We ran r2SCAN on HSE06 geometries on H at an interstitial site adjacent to interstitial O in cubic Y2O3 (Ia-3) (charge 0, spin 1/2, about C1 symmetry, nucleus: Y with 7 O at 2.25 to 2.38 Å, 2.26 Å from the atom with the most spin) (remark: this charge is never the stable one; the isotropic part lacks core polarization) and found that its isotropic ⁸⁹Y hyperfine coupling a is 6.54 MHz and its axial ⁸⁹Y hyperfine coupling b (A∥ = a + 2b) is -0.52 MHz.
When an Y atom occupying a Zr lattice site adjacent to a vacancy on the O sublattice in HfZrO4 (Pc) (polar orthorhombic phase, Hf and Zr in alternate (001) planes, charge 0, spin 1/2, on the O site with 1 Hf and 2 Zr at a mean 2.11 Å, about C1 symmetry, nucleus: Y with 7 O at 2.20 to 3.00 Å, part of the defect, 3.82 Å from the atom with the most spin) is calculated with r2SCAN on HSE06 geometries (remark: the isotropic part lacks core polarization), the isotropic ⁸⁹Y hyperfine coupling a is -75.0 MHz and the axial ⁸⁹Y hyperfine coupling b (A∥ = a + 2b) is -6.80 MHz.
When a Ge atom occupying a Zr lattice site adjacent to an Y atom occupying a Zr lattice site in monoclinic ZrO2 (charge 0, spin 1/2, about C1 symmetry, nucleus: Y with 7 O at 2.16 to 2.59 Å, part of the defect, 4.55 Å from the atom with the most spin) is calculated with r2SCAN on HSE06 geometries (remark: a lower, rearranged state exists; the isotropic part lacks core polarization), the isotropic ⁸⁹Y hyperfine coupling a is -6.16 MHz and the axial ⁸⁹Y hyperfine coupling b (A∥ = a + 2b) is -1.56 MHz.
When an Y atom occupying an Al lattice site adjacent to a Zn atom occupying an Al lattice site in α-Al2O3 (R-3c) (charge +2, spin 3/2, about C1 symmetry, nucleus: Y with 8 O at 2.07 to 3.02 Å, part of the defect, 3.04 Å from the atom with the most spin) is calculated with PBEsol on HSE06 geometries (remark: the ground state is unsure; the isotropic part lacks core polarization), the isotropic ⁸⁹Y hyperfine coupling a is -3.57 MHz and the axial ⁸⁹Y hyperfine coupling b (A∥ = a + 2b) is -1.37 MHz.
When Y on Al's site next to a vacancy of N in wurtzite AlN (P63mc) (charge -1, spin 1, about Cs symmetry, nucleus: Y with 4 N at 2.20 to 2.89 Å, part of the defect and with the most spin) is calculated with r2SCAN on HSE06 geometries (remark: hardly checked against measurements for such a metal; the ground state is unsure; the orbital term is left out, and may be large; the isotropic part lacks core polarization), the isotropic ⁸⁹Y hyperfine coupling a is -15.7 MHz and the axial ⁸⁹Y hyperfine coupling b (A∥ = a + 2b) is -3.43 MHz.
We ran PBEsol on HSE06 geometries on an Y atom occupying a La lattice site adjacent to H at an interstitial site in A-La2O3 (charge 0, spin 1/2, about Cs symmetry, nucleus: Y with 7 O at 2.24 to 2.74 Å, part of the defect, 4.8 Å from the atom with the most spin) (remark: this charge is never the stable one; the isotropic part lacks core polarization) and found that its isotropic ⁸⁹Y hyperfine coupling a is -4.09 MHz and its axial ⁸⁹Y hyperfine coupling b (A∥ = a + 2b) is -0.50 MHz.